{"formula": "BST 50/50", "sg": "I4mm", "xc": "r2SCAN", "field gradient Vzz (Ba) [×10²¹ V/m²]": -0.33, "field gradient's asymmetry (Ba)": 0.00, "quadrupole coupling size (Ba) [MHz]": 1.89, "highest NQR line (Ba) [MHz]": 0.947, "field gradient Vzz (Sr) [×10²¹ V/m²]": -0.089, "field gradient's asymmetry (Sr)": 0.00}
{"formula": "AlCa2O6Pd", "sg": "P21/c", "xc": "r2SCAN", "field gradient Vzz (Ca) [×10²¹ V/m²]": -2.29, "field gradient's asymmetry (Ca)": 0.58, "quadrupole coupling size (Ca) [MHz]": 2.26, "highest NQR line (Ca) [MHz]": 0.467, "field gradient Vzz (Al) [×10²¹ V/m²]": -0.29, "field gradient's asymmetry (Al)": 0.43}
{"formula": "LiN4RuSr2", "sg": "P21/m", "xc": "r2SCAN", "field gradient Vzz (Li) [×10²¹ V/m²]": 0.059, "field gradient's asymmetry (Li)": 0.21, "quadrupole coupling size (Li) [MHz]": 0.057, "highest NQR line (Li) [MHz]": 0.029, "field gradient Vzz (Ru) [×10²¹ V/m²]": -7.26, "field gradient's asymmetry (Ru)": 0.02}
{"formula": "LuCu4Al", "sg": "Cmmm", "xc": "r2SCAN", "field gradient Vzz (Lu) [×10²¹ V/m²]": 12.3, "field gradient's asymmetry (Lu)": 0.18, "quadrupole coupling size (Lu) [MHz]": 1035, "highest NQR line (Lu) [MHz]": 221, "field gradient Vzz (Al) [×10²¹ V/m²]": 1.23, "field gradient's asymmetry (Al)": 0.35}
{"formula": "La4PPtTe2", "sg": "P2/m", "xc": "r²SCAN+rVV10", "field gradient Vzz (P) [×10²¹ V/m²]": 1.02, "field gradient's asymmetry (P)": 0.27}
{"formula": "C8H9N3O", "sg": "P-1", "xc": "r²SCAN+rVV10", "field gradient Vzz (O) [×10²¹ V/m²]": -13.6, "field gradient's asymmetry (O)": 0.51, "quadrupole coupling size (O) [MHz]": 8.43, "highest NQR line (O) [MHz]": 2.42}
{"formula": "AcKSeTe", "sg": "R3m", "xc": "r²SCAN+rVV10", "field gradient Vzz (Te) [×10²¹ V/m²]": 2.18, "field gradient's asymmetry (Te)": 0.00, "field gradient Vzz (Se) [×10²¹ V/m²]": -0.73, "field gradient's asymmetry (Se)": 0.00}
{"formula": "NiRhZn3", "sg": "Cmcm", "xc": "r2SCAN", "field gradient Vzz (Ni) [×10²¹ V/m²]": 0.57, "field gradient's asymmetry (Ni)": 0.22, "quadrupole coupling size (Ni) [MHz]": 2.22, "highest NQR line (Ni) [MHz]": 1.12, "field gradient Vzz (Rh) [×10²¹ V/m²]": 0.55, "field gradient's asymmetry (Rh)": 0.53}